1. Cs$_2$Ni$_3$Se$_4$ [Ibam, no. 72]: r2SCAN net magnetic moment 0.00 μB per atom
2. Bi$_2$CHf$_3$N [R3m, no. 160]: r2SCAN net magnetic moment 0.00 μB per atom
3. CsTe$_3$Th$_2$ [P$\bar{3}$m1, no. 164]: r2SCAN net magnetic moment 0.00 μB per atom
4. Ni$_6$RhZr$_2$ [C2/m, no. 12]: r2SCAN (remark: the magnetic order is undecided) net magnetic moment 0.12 μB per atom
5. Hg4CdSe5 [I-4m2]: r2SCAN+rVV10 net magnetic moment 0.00 μB per atom
6. CSb$_2$Zr$_2$ [P$\bar{3}$m1, no. 164]: r2SCAN net magnetic moment 0.00 μB per atom
7. Al$_5$Cd$_2$LiTe$_{10}$ [I$\bar{4}$, no. 82]: r2SCAN+rVV10 net magnetic moment 0.00 μB per atom
8. AlSbI4Br2 [P-1]: r2SCAN+rVV10 net magnetic moment 0.00 μB per atom
9. Mn$_2$Ni$_5$O$_8$ [Immm, no. 71]: r2SCAN (remark: the magnetic order is undecided) net magnetic moment 0.00 μB per atom
10. CsIn$_{11}$Ni$_9$Rb [R3m, no. 160]: r2SCAN+rVV10 (remark: the magnetic order is undecided) net magnetic moment 0.04 μB per atom
11. Al$_{18}$AsN$_{17}$ [I$\bar{4}$2d, no. 122]: r2SCAN net magnetic moment 0.00 μB per atom
12. CoNiSi [Pmc2$_1$, no. 26]: r2SCAN net magnetic moment 0.00 μB per atom
13. Hf$_2$MnTe$_2$ [I4/mmm, no. 139]: r2SCAN net magnetic moment 0.00 μB per atom
14. InPtSb [F$\bar{4}$3m, no. 216]: r2SCAN net magnetic moment 0.00 μB per atom
15. CSi [Pbam, no. 55]: r2SCAN+rVV10 net magnetic moment 0.00 μB per atom
16. LaP$_3$Zn$_3$ [P6$_3$/mmc, no. 194]: r2SCAN+rVV10 net magnetic moment 0.00 μB per atom
17. Ag$_2$O$_9$Ti$_4$ [P$\bar{3}$c1, no. 165]: PBEsol net magnetic moment 0.00 μB per atom
18. As$_4$BeGe$_2$Mg [I$\bar{4}$, no. 82]: HSE06 net magnetic moment 0.00 μB per atom
19. C$_{12}$Cs$_4$O$_6$Zr$_{15}$ [P$\bar{3}$, no. 147]: r2SCAN+rVV10 net magnetic moment 0.00 μB per atom
20. chalcopyrite As$_2$GeZn: r2SCAN+rVV10 net magnetic moment 0.00 μB per atom
21. Ge$_3$Y$_4$ [I$\bar{4}$3d, no. 220]: r2SCAN net magnetic moment 0.00 μB per atom
22. antifluorite Ca$_2$Ge: r2SCAN net magnetic moment 0.00 μB per atom
23. Ba2V2O7 [C2/c]: LAK net magnetic moment 0.00 μB per atom
24. CoCsO$_4$Si [Pna2$_1$, no. 33]: r2SCAN+U net magnetic moment 0.00 μB per atom
25. Zn2SnS4 [I-4]: r2SCAN net magnetic moment 0.00 μB per atom
26. Ga$_2$S$_3$ [R$\bar{3}$m, no. 166]: r2SCAN+rVV10 net magnetic moment 0.00 μB per atom
27. Cu$_2$RbS$_3$SeV [Ama2, no. 40]: r2SCAN net magnetic moment 0.00 μB per atom
28. ordered Sc$_{1.5}$In$_{0.5}$N [P6$_3$/mmc, no. 194]: r2SCAN+rVV10 net magnetic moment 0.00 μB per atom
29. FeGe$_2$Ti [Pbam, no. 55]: r2SCAN net magnetic moment 0.00 μB per atom
30. Ni$_2$ScY$_2$ [R$\bar{3}$, no. 148]: r2SCAN net magnetic moment 0.00 μB per atom
31. SrMgSn2O6 [P42/nmc]: r2SCAN+rVV10 net magnetic moment 0.00 μB per atom
32. AsCsF$_6$ [R$\bar{3}$m, no. 166]: r2SCAN net magnetic moment 0.00 μB per atom